First-principles data

compound & system & method & remark & result \\
\hline
the aqueous cleavage of the Si-Ge bond of SiH(SiH3)2-GeH3 (a cluster model of SiGe) by F⁻ & 3 further explicit waters, etchant at 1 mol/L, associative path & PBE0-D3(BJ)/SMD//B3LYP-D4 & this method missed its lab check; no saddle was found, so a constrained structure stands in for it & Gibbs free energy of TS2 (Si–Ge bond cleavage) relative to the separated reactants at 25 °C 107.3 kJ/mol \\
surface reaction MoF$_{2}$_ads → MoF_ads + F_ads on Mo(110) with 8.0 × 10¹⁴ cm⁻² of preadsorbed N & simulation cell of 1.12 nm² in the surface plane & r²SCAN+rVV10//rev-vdW-DF2 & the same calculation in rev-vdW-DF2 missed its lab check on clean surfaces' barriers; the surface itself rearranges; only an estimate, as no saddle converged & intrinsic activation energy of the surface step, from the adsorbed reactant 0.27 eV; reverse reaction barrier with respect to separately adsorbed products 0.28 eV; difference in gas-referenced transition-state energy between the covered and clean surfaces (covered − clean) -0.49 eV \\